[r2SCAN] Ti3Ru4Zn (R-3m), (11-20) surface, 6.4 Å film: average distance from each atom to its closest neighbor = 2.548 Å, z_max − z_min of the slab's atomic positions = 4.534 Å, shortest nearest-neighbor distance = 2.479 Å
[HSE06] tetragonal AlHfNbO6 (No. 102), (1 0 0) facet, t_film = 7.0 Å: average distance from each atom to its closest neighbor = 1.876 Å, z_max − z_min of the slab's atomic positions = 6.798 Å, shortest nearest-neighbor distance = 1.784 Å
[PBEsol] cubic V2MoMn (No. 225), (1 1 0) facet, t_film = 8.3 Å: average distance from each atom to its closest neighbor = 2.446 Å, z_max − z_min of the slab's atomic positions = 6.317 Å, shortest nearest-neighbor distance = 2.389 Å
[r2SCAN] tetragonal Hf4CuZn3 (No. 123), (1 1 0) facet, t_film = 11.4 Å: average distance from each atom to its closest neighbor = 2.788 Å, z_max − z_min of the slab's atomic positions = 9.353 Å, shortest nearest-neighbor distance = 2.650 Å
[r2SCAN] hexagonal TiIrPt (No. 194), (10-10) facet, t_film = 11.3 Å: average distance from each atom to its closest neighbor = 2.524 Å, z_max − z_min of the slab's atomic positions = 9.853 Å, shortest nearest-neighbor distance = 2.393 Å
[r2SCAN] trigonal Mo3Co2NiSi3 (No. 156), (11-20) facet, t_film = 3.8 Å: average distance from each atom to its closest neighbor = 2.262 Å, z_max − z_min of the slab's atomic positions = 3.752 Å, shortest nearest-neighbor distance = 2.136 Å
[r2SCAN] Zr3Ti3Ge2Si (P-62m), (10-10) surface, 6.1 Å film: average distance from each atom to its closest neighbor = 2.638 Å, z_max − z_min of the slab's atomic positions = 4.523 Å, shortest nearest-neighbor distance = 2.509 Å
[PBEsol] TaNb2Co9, (0001) film, about 12 Å thick (on the ordered crystal's own axes), with Pt for the outermost Co: average distance from each atom to its closest neighbor = 2.472 Å, thickness between the outermost atoms = 10.87 Å, substituent–host nearest-neighbor distance in the film = 2.585 Å
[r2SCAN] Ti5WRu6 (Immm), (001) surface, 12.9 Å film: average distance from each atom to its closest neighbor = 2.599 Å, z_max − z_min of the slab's atomic positions = 11.09 Å, shortest nearest-neighbor distance = 2.485 Å
[r2SCAN] trigonal KCrOsO6 (No. 149), (11-20) facet, t_film = 10.2 Å (remark: not the ground state): average distance from each atom to its closest neighbor = 1.883 Å, z_max − z_min of the slab's atomic positions = 10.24 Å, shortest nearest-neighbor distance = 1.560 Å
[PBEsol] tetragonal MnFe7 (No. 139), (1 0 0) facet, t_film = 5.9 Å (remark: doubtful): average distance from each atom to its closest neighbor = 2.389 Å, z_max − z_min of the slab's atomic positions = 3.954 Å, shortest nearest-neighbor distance = 2.380 Å
[r2SCAN] tetragonal SrMg4 (No. 87), (1 1 0) facet, t_film = 10.2 Å: average distance from each atom to its closest neighbor = 3.126 Å, z_max − z_min of the slab's atomic positions = 8.591 Å, shortest nearest-neighbor distance = 2.908 Å
[PBEsol] tetragonal NaFe2Sb2 (No. 139), (1 0 0) facet, t_film = 6.9 Å: average distance from each atom to its closest neighbor = 2.606 Å, z_max − z_min of the slab's atomic positions = 5.778 Å, shortest nearest-neighbor distance = 2.346 Å
[r2SCAN] tetragonal La3GaO (No. 123), (1 1 0) facet, t_film = 8.0 Å: average distance from each atom to its closest neighbor = 2.601 Å, z_max − z_min of the slab's atomic positions = 5.871 Å, shortest nearest-neighbor distance = 2.379 Å
[HSE06+D3] orthorhombic ordered W0.5Mo0.5S1.5Se0.5 (No. 31), nanosheet, 1-layer: average distance from each atom to its closest neighbor = 2.404 Å, thickness between the outermost atoms = 3.257 Å, unit-cell parameter a = 3.175 Å, cell length b = 5.493 Å
[r2SCAN] tetragonal Rb2CrCl4 (No. 139), (1 0 0) facet, t_film = 12.4 Å: average distance from each atom to its closest neighbor = 2.694 Å, z_max − z_min of the slab's atomic positions = 10.29 Å, shortest nearest-neighbor distance = 2.388 Å
[HSE06] tetragonal ordered Cs0.2Rb0.8Br (No. 139), (0 0 1) facet, t_film = 17.3 Å: average distance from each atom to its closest neighbor = 3.459 Å, z_max − z_min of the slab's atomic positions = 14.13 Å, shortest nearest-neighbor distance = 3.412 Å
[r2SCAN] hexagonal Ti2VC (No. 194), (11-20) facet, t_film = 5.9 Å: average distance from each atom to its closest neighbor = 2.083 Å, z_max − z_min of the slab's atomic positions = 4.508 Å, shortest nearest-neighbor distance = 1.982 Å
[PBEsol] monoclinic Sr4Cu2Al3 (No. 12), (0 1 0) facet, t_film = 4.0 Å: average distance from each atom to its closest neighbor = 2.671 Å, z_max − z_min of the slab's atomic positions = 3.223 Å, shortest nearest-neighbor distance = 2.390 Å
[r2SCAN] tetragonal Zr4CuAs (No. 124), (1 0 1) facet, t_film = 4.1 Å: average distance from each atom to its closest neighbor = 2.710 Å, z_max − z_min of the slab's atomic positions = 2.891 Å, shortest nearest-neighbor distance = 2.550 Å
[HSE06] monoclinic MgZn2Te3 (No. 9), (0 1 0) facet, t_film = 13.2 Å: average distance from each atom to its closest neighbor = 2.652 Å, z_max − z_min of the slab's atomic positions = 11.45 Å, shortest nearest-neighbor distance = 2.588 Å
[r2SCAN] Zr2Pd2Au (Cmcm), (001) surface, 9.7 Å film: average distance from each atom to its closest neighbor = 2.729 Å, z_max − z_min of the slab's atomic positions = 7.359 Å, shortest nearest-neighbor distance = 2.678 Å
[PBEsol] BaPtAuBi2, (100)-oriented slab, thickness ≈ 10 Å, indices referred to the ordered cell, Sb substituted for the outermost Bi: average distance from each atom to its closest neighbor = 2.839 Å, thickness between the outermost atoms = 7.843 Å, substituent–host nearest-neighbor distance in the film = 2.592 Å
[r2SCAN] orthorhombic Pt5Al (No. 65), (0 1 0) facet, t_film = 17.5 Å: average distance from each atom to its closest neighbor = 2.686 Å, z_max − z_min of the slab's atomic positions = 15.41 Å, shortest nearest-neighbor distance = 2.626 Å
[r2SCAN] rhombohedral Ti4Ru (No. 166), (10-10) facet, t_film = 8.9 Å: average distance from each atom to its closest neighbor = 2.541 Å, z_max − z_min of the slab's atomic positions = 7.983 Å, shortest nearest-neighbor distance = 2.329 Å
[r²SCAN+D3(BJ)] monoclinic ThBrCl (No. 11), nanosheet, 2 layers thick: average distance from each atom to its closest neighbor = 2.937 Å, thickness between the outermost atoms = 11.72 Å, mean interlayer spacing ⟨d⟩ = 7.373 Å
[r2SCAN] tetragonal BaGaAl (No. 129), (1 0 0) facet, t_film = 4.4 Å: average distance from each atom to its closest neighbor = 2.797 Å, z_max − z_min of the slab's atomic positions = 2.757 Å, shortest nearest-neighbor distance = 2.563 Å
[r2SCAN] tetragonal Nb4MoGe3 (No. 140), (1 0 1) facet, t_film = 11.3 Å: average distance from each atom to its closest neighbor = 2.633 Å, z_max − z_min of the slab's atomic positions = 9.967 Å, shortest nearest-neighbor distance = 2.531 Å
[r2SCAN] rhombohedral Ti4C (No. 166), (10-11) facet, t_film = 10.3 Å: average distance from each atom to its closest neighbor = 2.337 Å, z_max − z_min of the slab's atomic positions = 9.326 Å, shortest nearest-neighbor distance = 2.024 Å
[r2SCAN] rhombohedral CoPt2Cu (No. 160), (11-20) facet, t_film = 8.0 Å: average distance from each atom to its closest neighbor = 2.495 Å, z_max − z_min of the slab's atomic positions = 6.690 Å, shortest nearest-neighbor distance = 2.348 Å
[r2SCAN] tetragonal V2Mo (No. 139), (1 1 0) facet, t_film = 12.8 Å: average distance from each atom to its closest neighbor = 2.555 Å, z_max − z_min of the slab's atomic positions = 10.75 Å, shortest nearest-neighbor distance = 2.491 Å
[r2SCAN] tetragonal Ag2Cu5 (No. 139), (0 0 1) facet, t_film = 11.9 Å: average distance from each atom to its closest neighbor = 2.530 Å, z_max − z_min of the slab's atomic positions = 9.608 Å, shortest nearest-neighbor distance = 2.464 Å